First-principles data

r²SCAN+rVV10 run on La8 P3 Se5 (R-3m), neutral selenium-on-phosphorus antisite (Se_P), 32-atom cell, from the pure elements (remark: doubtful: it includes the strain energy of another functional's geometry) finished: energy of formation = -0.65 eV
r2SCAN run on Ti6Ir5 (Cmmm), neutral Ir interstitial, 33-atom cell, Ir-rich finished: energy of formation = -1.62 eV
SOGGA11 run on RbAg3Br6 (P1), neutral Br vacancy (site 6 of 6), 30-atom cell, from the pure elements (remark: doubtful: it includes the strain energy of another functional's geometry) finished: energy of formation = -0.97 eV
PBEsol run on Hf1 Mg1 Sc14 (P4/mmm), neutral scandium interstitial (Sc_i), 32-atom cell, from the pure elements finished: energy of formation = 2.14 eV